Calculated properties

According to rev-vdW-DF2, I in place of one Ru atom 4.2 Å below the Ru/Si-terminated CsCl-type RuSi(110) surface has a perpendicular height of iodine measured from the outermost atoms of the clean surface of -4.06 Å, a Δr(I) relative to the lattice site of 0.18 Å, an I–Si NN distance of 2.71 Å, an I–Ru NN distance of 2.81 Å, a Bader charge of the iodine atom of -0.11 e and a largest atomic displacement in the host lattice of 0.36 Å.

At the rev-vdW-DF2 level, I-doped Pd(111) (one substitutional I in the topmost layer) (optimized geometry has I off its nominal site) shows a perpendicular height of iodine measured from the outermost atoms of the clean surface of 0.87 Å, a Δr(I) relative to the lattice site of 0.87 Å, an I–Pd NN distance of 2.89 Å, a Bader charge of the iodine atom of 0.04 e and a largest atomic displacement in the host lattice of 0.02 Å.

According to rev-vdW-DF2, I in place of one Si atom 0.3 Å below the Si-terminated C49-TiSi2(021) surface (axes a < c < b, I relaxes off the site) (remark: the real surface would probably be partly covered by its own adatoms) has a perpendicular height of iodine measured from the outermost atoms of the clean surface of 0.54 Å, a Δr(I) relative to the lattice site of 0.83 Å, an I–Ti NN distance of 3.02 Å, an I–Si NN distance of 3.22 Å, a Bader charge of the iodine atom of -0.46 e and a largest atomic displacement in the host lattice of 0.13 Å.

At the rev-vdW-DF2 level, I in place of one Rh atom 2.2 Å below the Rh(111) surface shows a perpendicular height of iodine measured from the outermost atoms of the clean surface of -1.92 Å, a Δr(I) relative to the lattice site of 0.24 Å, an I–Rh NN distance of 2.65 Å, a Bader charge of the iodine atom of 0.46 e and a largest atomic displacement in the host lattice of 0.18 Å.